Calculated properties

monoclinic O2Zr, defect pair of Si replacing Zr and Sr replacing Zr, charge -1, spin 1/2, about C1 symmetry, nucleus: Zr with 7 O at 2.07 to 2.28 Å, 2.17 Å from the atom with the most spin
functional: PBEsol on HSE06 geometries
remark: this charge is never the stable one; the sign means little, as η is near 1
CQ(⁹¹Zr): 10.1 MHz

ordered Hf0.5Zr0.5O2 (Pc), defect pair of F replacing O and N replacing O, polar orthorhombic phase, Hf and Zr in alternate (001) planes, charge -1, spin 1/2, on the O site with 1 Hf and 2 Zr at a mean 2.11 Å and the O site with 2 Hf and 2 Zr at a mean 2.19 Å, about C1 symmetry, nucleus: Zr with 7 O at 2.08 to 2.21 Å, 3.31 Å from the atom with the most spin
functional: HSE
remark: not checked against measurements
CQ(⁹¹Zr): 11.4 MHz
electric field gradient asymmetry parameter: 0.84